Simulation summary

We ran DFT-r2SCAN on Zr2O (No. 164) and found that its lowest optical-branch frequency at the BZ center (negative for an imaginary mode) is 117.1 1/cm. We ran MACE-MPA-0 (machine-learned potential) on YInS2 (No. 160) and found that its lowest optical-branch frequency at the BZ center (negative for an imaginary mode) is 37.34 1/cm.